| formula | symmetry | theory | remark | formation energy [eV per atom] | measured |
|---|---|---|---|---|---|
| orthorhombic Li6Be3Si2Ge | Imm2 | SevenNet-l3i5 (machine-learned potential) | - | -0.20 | - |
| monoclinic Pd2Ge2SeS | P2_1 | PET-OMat-S (machine-learned potential) | - | -0.42 | - |
| gittinsite (CaZrSi2O7) | - | r2SCAN | - | -3.39 | - |
| monoclinic Fe5Pt4Pd | P2/m | vdW-DF | doubtful: it includes the strain energy of another functional's geometry | -0.16 | - |
| cubic Zr12Ag2ZnGa | Fm-3 | r2SCAN | - | -0.13 | - |
| hexagonal W2Cr2CN3 | P-6m2 | BEEF-vdW | doubtful: it includes the strain energy of another functional's geometry | -0.14 | - |
| monoclinic Si3GeS4 | C2 | r2SCAN+D3(BJ) | - | -0.47 | - |
| tetragonal YNi4Sb2 | P4_2/mnm | r2SCAN+rVV10 | - | -0.43 | - |
| rhombohedral Mo2Ru5 | R-3m | vdW-DF3-opt1 | doubtful: it includes the strain energy of another functional's geometry | 0.14 | - |
| tetragonal gallium arsenide | P4_2/mnm | HSE06 | - | -0.38 | GaAs (F-43m): formation enthalpy = -71 kJ/mol (298 K) |
| orthorhombic In5P2Sb3 | Imm2 | r2SCAN | - | -0.26 | - |
| orthorhombic PbGe2Se3 | Cmcm | optPBE-vdW | doubtful: it includes the strain energy of another functional's geometry | -0.21 | - |
| rhombohedral ScIn2Se4 | R-3m | r2SCAN | doubtful: it includes the strain energy of another functional's geometry | -1.04 | - |
| Ca2MgO3 | P-3m1 | MACE-MPA-0 (machine-learned potential) | - | -2.94 | - |
| tetragonal Fe2Al | I4/mmm | PBEsol | doubtful: it relaxed to a cell whose proportions differ from the given one's by over 8% | -0.23 | - |
| tetragonal KHg4As3 | P4/mmm | HSE06 | doubtful: it includes the strain energy of another functional's geometry | -0.02 | - |